Simulation summary

ordered BiSe₀.₅S₁.₅ (Cmc2₁) was studied in vdW-DF-cx, where its crystal density equals 6.70 g/cm³ and its signed distance to the hull of all other phases (positive above) equals 23 meV per atom.
ThAl₄C₄ (I4/m) was studied in DFT-r2SCAN, where its crystal density equals 5.72 g/cm³, its signed distance to the hull of all other phases (positive above) equals -28 meV per atom and its atomization energy per atom equals 5.97 eV atom⁻¹.
Sr₄Ti₃GeO₁₂ (P4/mmm) was studied in DFT-r2SCAN, where its crystal density equals 5.39 g/cm³, its signed distance to the hull of all other phases (positive above) equals 11 meV per atom and its atomization energy per atom equals 6.17 eV atom⁻¹.
Within DFT-r2SCAN, Mg₅Mn₂Fe₃H₂₀ (R3) is found to have a crystal density of 3.13 g/cm³, a signed distance to the hull of all other phases (positive above) of 48 meV per atom and an atomization energy per atom of 2.74 eV atom⁻¹.
As measured, Ni3GaSb (ε, hexagonal, P63/mmc) has a density of 8.56 g/cm³ (calculated from lattice parameters, X-ray density). Within DFT-r2SCAN, Ni3GaSb (P-6m2) is found to have a crystal density of 8.81 g/cm³, a signed distance to the hull of all other phases (positive above) of -9 meV per atom, an atomization energy per atom of 4.16 eV atom⁻¹ and an electronic density of states at the Fermi level N(E_F) of 0.46 per eV per atom.
NaGeSi₂As₃ (C2/m) was studied in r2SCAN+rVV10, where its crystal density equals 3.84 g/cm³, its signed distance to the hull of all other phases (positive above) equals 19 meV per atom and its atomization energy per atom equals 3.65 eV atom⁻¹.
Within DFT-r2SCAN, TlSrVO₄ (P2₁2₁2₁) is found to have a crystal density of 6.08 g/cm³, a signed distance to the hull of all other phases (positive above) of -13 meV per atom and an atomization energy per atom of 5.42 eV atom⁻¹.
HfTiPbN (P6̄m2) was studied in DFT-r2SCAN, where its crystal density equals 11.39 g/cm³, its signed distance to the hull of all other phases (positive above) equals 101 meV per atom, its atomization energy per atom equals 5.64 eV atom⁻¹ and its electronic density of states at the Fermi level N(E_F) equals 0.58 per eV per atom.
In experiments on BiFeO3 (R3c), the density is 8.33 g/cm³ (rhombohedral R3c, powder, X-ray density, XRD Rietveld). Within r2SCAN+U, rhombohedral bismuth ferrite (R3c) is found to have a crystal density of 8.29 g/cm³ and a signed distance to the hull of all other phases (positive above) of 4 meV per atom.
Measurements on Zn3V2O8 (Cmce) find a density of 5000 kg/m³. zinc orthovanadate (Zn₃V₂O₈) (P4₃32) was studied in r2SCAN+U, where its crystal density equals 4.91 g/cm³ and its signed distance to the hull of all other phases (positive above) equals 14 meV per atom.
erbium stannate (Er₂Sn₂O₇) (Fd3̄m) was studied in DFT-r2SCAN, where its crystal density equals 8.25 g/cm³ and its signed distance to the hull of all other phases (positive above) equals -47 meV per atom.
Within DFT-r2SCAN, Ho₅Tm₃Ir₂In₂ (F4̄3m) is found to have a crystal density of 10.54 g/cm³, a signed distance to the hull of all other phases (positive above) of 16 meV per atom and an electronic density of states at the Fermi level N(E_F) of 0.54 per eV per atom.
Within DFT-r2SCAN, Sr₂LuGaSe₅ (Cmc2₁) is found to have a crystal density of 5.62 g/cm³, a signed distance to the hull of all other phases (positive above) of 13 meV per atom and an atomization energy per atom of 4.45 eV atom⁻¹.
ScZrPt2 (Fm-3m) was studied in DFT-r2SCAN, where its crystal density equals 11.98 g/cm³, its atomization energy per atom equals 6.40 eV atom⁻¹ and its electronic density of states at the Fermi level N(E_F) equals 0.834 per eV per atom.
Within DFT-r2SCAN, In₂TiNb₁₂O₃₃ (Cmmm) is found to have a crystal density of 4.44 g/cm³ and an atomization energy per atom of 6.53 eV atom⁻¹.
Within DFT-r2SCAN, NaInGe₂N₄ (Pc) is found to have a crystal density of 5.46 g/cm³, a signed distance to the hull of all other phases (positive above) of 17 meV per atom and an atomization energy per atom of 4.06 eV atom⁻¹.
Within r2SCAN+rVV10, Ho2(SeO3)3 (P63/m) is found to have a crystal density of 4.96 g/cm³ and a signed distance to the hull of all other phases (positive above) of 64 meV per atom.
Hf₂Ta₄Rh₅Ir₂Sb₇ (C2) was studied in DFT-r2SCAN, where its crystal density equals 11.34 g/cm³, its signed distance to the hull of all other phases (positive above) equals 9 meV per atom and its atomization energy per atom equals 5.88 eV atom⁻¹.
Zn₂Si₅O₁₂ (C2) was studied in DFT-r2SCAN, where its crystal density equals 3.06 g/cm³, its signed distance to the hull of all other phases (positive above) equals 52 meV per atom and its atomization energy per atom equals 5.87 eV atom⁻¹.
Within DFT-r2SCAN, ordered GeSe₀.₅S₀.₅ (Pmc2₁) is found to have a crystal density of 4.54 g/cm³, a signed distance to the hull of all other phases (positive above) of 46 meV per atom and an atomization energy per atom of 3.53 eV atom⁻¹.
GdHf₆TaO₁₆ (P1) was studied in DFT-r2SCAN, where its crystal density equals 9.80 g/cm³, its signed distance to the hull of all other phases (positive above) equals 36 meV per atom and its atomization energy per atom equals 7.68 eV atom⁻¹.
Within DFT-r2SCAN, Th₂MgZnAs₂N₂ (P4̄m2) is found to have a crystal density of 7.78 g/cm³, a signed distance to the hull of all other phases (positive above) of -15 meV per atom and an atomization energy per atom of 5.22 eV atom⁻¹.
Be₄ZrN₄ (P4/nbm) was studied in DFT-r2SCAN, where its crystal density equals 4.11 g/cm³ and its atomization energy per atom equals 5.65 eV atom⁻¹.
Within DFT-r2SCAN, Sr4Ca4Co5Fe3O24 (P1) is found to have a crystal density of 5.22 g/cm³, a signed distance to the hull of all other phases (positive above) of 53 meV per atom, an atomization energy per atom of 5.11 eV atom⁻¹ and an electronic density of states at the Fermi level N(E_F) of 0.07 per eV per atom.